Computed values

| Compound | System | Functional | Remark | Result |
|---|---|---|---|---|
| clean (111) surface of copper | reaction Ru(PhEt)(Et-chd) → Ru(PhEt)* + Et-chd* (Ru(PhEt)(Et-chd) = (1-ethyl-1,4-cyclohexadiene)(ethylbenzene)ruthenium) at a full inhibitor layer of pyridine (bound by pyridine → C5H4N* + ½ H2; 4.7 per nm²), less one molecule per cell,, at a gas pressure of 10 Pa, in a 1.48 nm² simulation cell | transition-state theory on rev-vdW-DF2//r2SCAN+rVV10 | not checked against measurements; a higher saddle may lie on the way; a spectator ligand has slipped on or left its metal; from a constrained structure, not a true saddle; the inhibitors move aside, over an unknown barrier; with estimated vibrations | log10(k/s⁻¹) from the adsorbed state at 250 °C -18.0 |
| clean (0001) surface of cobalt | reaction [C5H7O2]* + CoCp(CO)2 → [C5H7O2]Co(C5H5)(CO)* + CO (CoCp(CO)2 = dicarbonyl(cyclopentadienyl)cobalt) at a full inhibitor layer of acetylacetone (enol) (bound by Hacac → C5H7O2* + ½ H2; 2.7 per nm²), at a gas pressure of 10 Pa, in a 1.47 nm² simulation cell | transition-state theory on rev-vdW-DF2//r2SCAN+rVV10 | not checked against measurements; a higher saddle may lie on the way; no saddle was found; the products lie above the transition state; with estimated vibrations | common logarithm of the net per-site reaction rate in s⁻¹ at 150 °C, competition from other reactions ignored -20.4; common logarithm of the net per-site reaction rate in s⁻¹ at 250 °C, competition from other reactions ignored -16.7; common logarithm of the net per-site reaction rate in s⁻¹ at 350 °C, competition from other reactions ignored -14.2 |
| amorphous HfO2 with 6.7×10¹⁴ OH/cm² | reaction Hf(NMe2)4 → HfC8H24N4(H)* (in which the surface's O-H bond parts, with what it took from the surface in brackets; Hf(NMe2)4 = tetrakis(dimethylamido)hafnium) at a full inhibitor layer of (dimethylamino)dimethyl(3,3,3-trifluoropropyl)silane (bound by SiMe2(C2H4CF3)(NMe2) + H* → SiC5H10F3* + C2H7N; 1.7 per nm²), less one molecule per cell,, A = 1.19 nm² per cell | HSE06-D3(BJ)//r2SCAN+rVV10 | not checked against measurements; a product has no bond to the surface, and might desorb; one patch of a glass that a learned potential made | energy change of reaction from isolated reactants to adsorbed products -1.41 eV |
| amorphous SiO2 with 4.1×10¹⁴ OH/cm² | reaction O-H* + CoCp(CO)2 → O-Co(CO)2* + CpH (CoCp(CO)2 = dicarbonyl(cyclopentadienyl)cobalt) at a full inhibitor layer of bis(dimethylamino)dimethylsilane (bound by SiMe2(NMe2)2 + H* → SiC4H12N* + C2H7N; 2.1 per nm²), less one molecule per cell,, at a gas pressure of 10 Pa, in a 1.45 nm² simulation cell | transition-state theory on r2SCAN+rVV10 | not checked against measurements; one patch of a glass that a learned potential made; the reference layer relaxed to a lower form; the slab has a lower form; with estimated vibrations | common logarithm of the net per-site reaction rate in s⁻¹ at 150 °C, competition from other reactions ignored -18.0; common logarithm of the net per-site reaction rate in s⁻¹ at 250 °C, competition from other reactions ignored -14.7; common logarithm of the net per-site reaction rate in s⁻¹ at 350 °C, competition from other reactions ignored -12.3 |
| θ-TaN(0001) terminated by a full layer of NH at the next N sites | reaction N-H* + SiMe3(NMe2) → N-SiMe3* + HNMe2 (SiMe3(NMe2) = (dimethylamino)trimethylsilane), A = 0.89 nm² per cell | r2SCAN+rVV10 | a structure isn't fully relaxed | d_TS(H–N) of the bond formed in the reaction 1.02 Å; d_TS(Si–N) of the bond formed in the reaction 1.94 Å; N–H separation at the saddle point for the bond that breaks 2.73 Å; Si–N separation at the saddle point for the bond that breaks 2.44 Å; minimum possible magnitude of the transition state's imaginary frequency 159 1/cm; zero-point energy difference between the transition state and the separated reactants 0.17 eV |
| clean (111) surface of platinum | MoCl5 adsorbed on a full inhibitor layer of pyridine (bound by pyridine → C5H4N* + ½ H2; 4.2 per nm²), less one molecule per cell,, at a gas pressure of 10 Pa, in a 1.67 nm² simulation cell | transition-state theory on r2SCAN+rVV10 | not checked against measurements; the inhibitors move aside, over an unknown barrier; with estimated vibrations | base-10 logarithm of the equilibrium fractional coverage of the intact adsorbate at 400 °C, without reactions 0.0 |
| amorphous Ta2O5 with 4.7 OH per nm², carrying the product of O-H* + Mo(NMe2)4 → O-Mo(NMe2)3* + HNMe2 (with further changes of bonds) | reaction Mo(NMe2)2(NMe2·H)* + H2 → MoH(NMe2)(NMe2·H)* + HNMe2, 1.27 nm² cell, gas at 10 Pa | transition-state theory on rev-vdW-DF2//r2SCAN+rVV10 | not checked against measurements; one patch of a glass that a learned potential made; the precursor's own reaction is doubtful; the slab has a lower form | common logarithm of the net per-site reaction rate in s⁻¹ at 150 °C, competition from other reactions ignored -8.1; common logarithm of the net per-site reaction rate in s⁻¹ at 250 °C, competition from other reactions ignored -6.0; common logarithm of the net per-site reaction rate in s⁻¹ at 350 °C, competition from other reactions ignored -4.6; common logarithm of the net per-site reaction rate in s⁻¹ at 450 °C, competition from other reactions ignored -3.6 |
| clean (0001) surface of ruthenium | reaction C8H20NSi* + H2O → SiMe2(nBu)(NMe2) + OH* at a full inhibitor layer of butyl(dimethylamino)dimethylsilane (bound by SiMe2(nBu)(NMe2) → SiC8H20N* + ½ H2; 1.9 per nm²), A = 1.57 nm² per cell | r2SCAN+rVV10 | - | transition-state Bader charge of the reacting C atom -1.16 e; transition-state Bader charge of the reacting N atom -1.39 e; transition-state Bader charge of the reacting O atom -1.14 e; transition-state Bader charge of the reacting H atom 0.44 e |
| bare TiN(100) | reaction Co(CO)3(NO) → Co(CO)3* + NO*, 1.16 nm² cell, gas at 10 Pa | transition-state theory on rev-vdW-DF2//r2SCAN+rVV10 | this method missed its lab check on sticking probabilities; its electronic state is in doubt; the adsorbed molecule has a nearly broken bond; the product can fall back, so it assumes a further step that takes 1 s; the saddle may be that of another motion; with estimated vibrations | common logarithm of the net per-site reaction rate in s⁻¹ at 150 °C, competition from other reactions ignored 0.2; common logarithm of the net per-site reaction rate in s⁻¹ at 250 °C, competition from other reactions ignored 2.8; common logarithm of the net per-site reaction rate in s⁻¹ at 350 °C, competition from other reactions ignored 3.2; common logarithm of the net per-site reaction rate in s⁻¹ at 450 °C, competition from other reactions ignored 0.8 |
| hydrogen-terminated silicon (110) surface with one H atom on each topmost Si | reaction Si-H* + Hf(NEtMe)4 → Si-Hf(NEtMe)3* + HNEtMe (Hf(NEtMe)4 = tetrakis(ethylmethylamido)hafnium), at a gas pressure of 10 Pa, in a 1.25 nm² simulation cell | transition-state theory on HSE06-D3(BJ)//r2SCAN+rVV10 | r2SCAN+rVV10 missed its lab check on sticking probabilities; a higher saddle may lie on the way | log10 γ (γ = reaction probability per collision) at 250 °C -5.7 |
| bare C54-TiSi2(001) | reaction Hf(MeCp)2Me(OMe) → Hf(MeCp)2(OMe)* + Me* (Hf(MeCp)2Me(OMe) = methoxo(methyl)bis(methylcyclopentadienyl)hafnium), 1.57 nm² cell, gas at 10 Pa | transition-state theory on rev-vdW-DF2//r2SCAN+rVV10 | this method missed its lab check on sticking probabilities; a lower, reacted state exists; the saddle may be that of another motion; the slab has a lower form; with estimated vibrations | log10(k/s⁻¹) from the adsorbed state at 250 °C 9.8 |
| amorphous Al2O3 with 7.2 OH per nm² | reaction MoF6 → MoF5* + F* at a full inhibitor layer of butylphosphonic acid (bound by BuPO3H2 + OH* → PC4H10O3* + H2O; 5.4 per nm²), 1.11 nm² cell, gas at 10 Pa | transition-state theory on rev-vdW-DF2//r2SCAN+rVV10 | not checked against measurements; from a constrained structure, not a true saddle; one patch of a glass that a learned potential made; the final products' energy is unknown; the reference layer relaxed to a lower form; the slab has a lower form; with estimated vibrations | common logarithm of the net per-site reaction rate in s⁻¹ at 250 °C, competition from other reactions ignored -56.6; common logarithm of the net per-site reaction rate in s⁻¹ at 400 °C, competition from other reactions ignored -44.3; common logarithm of the net per-site reaction rate in s⁻¹ at 550 °C, competition from other reactions ignored -36.4 |
| amorphous InGaZnO4 with 6.9×10¹⁴ OH/cm² | tricarbonyl(2,3-dimethylbutadiene)ruthenium adsorbed, at a gas pressure of 10 Pa, in a 1.16 nm² simulation cell | transition-state theory on ωB97M-V//r2SCAN+rVV10 | not checked against measurements; one patch of a glass that a learned potential made; the slab has a lower form | base-10 logarithm of the equilibrium fractional coverage of the intact adsorbate at 250 °C, without reactions -6.0 |
| disordered RuO2 layer on Ru(0001), with 3.8 OH per nm² (a model of ruthenium's native oxide) | reaction Ru(chd)(CO)3 → C9H7O3Ru* + H* (by C-H scission; Ru(chd)(CO)3 = tricarbonyl(1,3-cyclohexadiene)ruthenium), 1.57 nm² cell | rev-vdW-DF2//r2SCAN+rVV10 | not checked against measurements; its electronic state is in doubt; one patch of a glass that a learned potential made | energy change of reaction from isolated reactants to adsorbed products -1.20 eV |
| model of the native oxide film on cobalt, wurtzite CoO(0001) with bridging OH at a surface density of 5.7 nm⁻² | MoO2Cl2 adsorbed on a full inhibitor layer of 3-hexyne (bound by hexyne + H* → C6H11*; 2.8 per nm²), A = 1.40 nm² per cell | r2SCAN+rVV10 | - | d(Mo_mol···H_inh), shortest 3.16 Å; z(Mo, precursor) − z(top heavy atom, undisturbed layer) 1.4 Å; Bader net charge of the adsorbate -0.22 e |
| model native oxide of copper, Cu2O(100) with 5.6 bridging OH per nm², holding the surface product of O-H* + MoOF4 → O-MoOF3* + HF | reaction MoOF3* + H2 → MoHOF2* + HF, A = 1.43 nm² per cell | r2SCAN+rVV10 | the precursor's own reaction is doubtful | d_TS(H–F) of the bond formed in the reaction 1.18 Å; d_TS(Mo–H) of the bond formed in the reaction 1.88 Å; H-H separation in the transition state, bond broken in the reaction 0.99 Å; Mo–F separation at the saddle point for the bond that breaks 2.57 Å; minimum possible magnitude of the transition state's imaginary frequency 394 1/cm; zero-point energy difference between the transition state and the separated reactants 0.11 eV |
| bare Mo(110) | reaction Mo(CO)6 → Mo(CO)5* + CO* at a full inhibitor layer of butanethiol (bound by BuSH → C4H9S* + ½ H2; 5.9 per nm²), 1.54 nm² cell, gas at 10 Pa | transition-state theory on rev-vdW-DF2//r2SCAN+rVV10 | not checked against measurements; a higher saddle may lie on the way; from a constrained structure, not a true saddle; other bonds change too; the inhibitors move aside, over an unknown barrier; the top is only an upper limit; the top may be a constrained point on the way into the layer; with estimated vibrations | common logarithm of the rate coefficient for the reverse process (per second) at 250 °C -7.2 |
| bare Ir(111) | reaction C4H9S* → C4H9* + S* at a full inhibitor layer of butanethiol (bound by BuSH → C4H9S* + ½ H2; 5.7 per nm²), 1.59 nm² cell | r2SCAN+rVV10 | - | S–C separation at the saddle point for the bond that breaks 2.32 Å; minimum possible magnitude of the transition state's imaginary frequency 188 1/cm; zero-point energy correction to the activation energy -0.05 eV |
| Si0.5Ge0.5(100)(2×1) at 1 ML H coverage (one H on each dimer atom) | reaction Ge-H* + B2H6 → Ge-B2H5* + H2, at a gas pressure of 10 Pa, in a 1.22 nm² simulation cell | transition-state theory on HSE06-D3(BJ)//r2SCAN+rVV10 | not checked against measurements; one random arrangement of the alloy; other bonds change too | log10(k_des/s⁻¹) of the gaseous product at 250 °C 12.0 |
| bare W(110) | dichlorobis(cyclopentadienyl)hafnium adsorbed on a full inhibitor layer of aniline (bound by aniline → C6H6N* + ½ H2; 2.7 per nm²), 1.48 nm² cell, gas at 10 Pa | transition-state theory on r2SCAN+rVV10 | not checked against measurements; with estimated vibrations | base-10 logarithm of the equilibrium fractional coverage of the intact adsorbate at 250 °C, without reactions -5.8 |
| hydroxylated monoclinic ZrO2(-111), with 4.5 bridging OH per nm², carrying the product of O-H* + Ru(EtCp)(dmpd) → O-Ru(EtCp)* + Hdmpd | H2 adsorbed, at a gas pressure of 10 Pa, in a 1.33 nm² simulation cell | transition-state theory on optB88-vdW//r2SCAN+rVV10 | not checked against measurements; includes a rearrangement of the surface | base-10 logarithm of the equilibrium fractional coverage of the intact adsorbate at 250 °C, without reactions -9.4 |
| clean (111) surface of rhodium | reaction Ru(EtCp)2 → C14H17Ru* + H* (by C-H scission; Ru(EtCp)2 = bis(ethylcyclopentadienyl)ruthenium) at a full inhibitor layer of aniline (bound by aniline → C6H6N* + ½ H2; 3.0 per nm²), less one molecule per cell,, at a gas pressure of 10 Pa, in a 0.99 nm² simulation cell | transition-state theory on r2SCAN+rVV10 | not checked against measurements; assumes that the H is carried off; r2SCAN+rVV10's magnetism here may be an artefact; with estimated vibrations | common logarithm of the net per-site reaction rate in s⁻¹ at 150 °C, competition from other reactions ignored 4.2; common logarithm of the net per-site reaction rate in s⁻¹ at 250 °C, competition from other reactions ignored 4.1; common logarithm of the net per-site reaction rate in s⁻¹ at 350 °C, competition from other reactions ignored 4.1 |